Simulation summary

We ran WC on ScAsO₃ in R3m, rhombohedral and found that its theoretical band gap is 3.96 eV.
When La₈AsP₂NS₃ in C2/m, monoclinic is calculated with DFT (PBEsol), the density of states within about 0.4 eV of the Fermi level is 0.607 states/eV per atom and the energy of mixing from La8P3NS3 and La8As3NS3 in the R-3m structure is 1.608 meV/atom.
We ran DFT (PBEsol) on a neutral arsenic-on-phosphorus antisite (AsP) (site 4 of 4) in ordered AlP₀.₅As₀.₅ in R3m, rhombohedral (48-atom cell, μi = μi(pure element)) and found that its defect formation energy is 0.26 eV.
When W₂N₃ in Cm, monoclinic is calculated with BEEF-vdW (remark: doubtful: the average over energy may be far from the value at the Fermi level itself, and can even change the other way), the density of states within about 0.4 eV of the Fermi level is 0.102 states/eV per atom.
When Zn₃N₂ in Ia3̄, cubic is calculated with optB88-vdW, the theoretical gap between filled and empty levels is 0.020 eV.
When the (010) CuScSrTe₃ surface in P2₁/m, monoclinic (4.2 Å thick film) is calculated with HSE06 hybrid DFT, the ionization energy is 5.84 eV.
We ran r2SCAN meta-GGA on a neutral missing selenium atom (VSe) (next to 3 Mg and 3 Pb) in PbMgSe₂ in P1̄, triclinic (32-atom cell, μi = μi(pure element)) and found that its defect formation energy is 2.73 eV.
We ran HSE06 hybrid DFT on a thin film exposing the (100) face of Al₂GaV₅ (approximately 9 Å in thickness, {110}-oriented in the parent tetragonal frame, indium in place of the outermost aluminum) and found that its work function is 4.46 eV.
We ran r2SCAN meta-GGA on the (110) AlAgLa₄ surface in P4/mmm, tetragonal (5.4 Å thick film) and found that its work function is 3.08 eV.
We ran PBE0 on TiVO3 in R32 and found that its theoretical widest gap near the Fermi level is 1.845 eV, its theoretical gap between filled and empty levels is 1.845 eV and its largest spin moment on one atom is 2.288 μB.
When ordered Cd₀.₂Zn₀.₈Se₀.₆Te₀.₄ in Imm2, orthorhombic is calculated with PET-OMat-S (machine-learned potential), the shear modulus (Hill average) is 21.89 GPa, the Young's modulus (Hill average) is 56.87 GPa, the Poisson's ratio (Hill average) is 0.299, the longitudinal speed of sound in a polycrystal is 3.797 km/s, the transverse speed of sound in a polycrystal is 2.033 km/s and the elastic Debye temperature is 224.9 K.
When a neutral S vacancy (site 4 of 4) in Y5S7 in C2/m (36-atom cell) is calculated with TASK, the density of states within about 0.4 eV of the Fermi level is 0.142 states/eV per atom.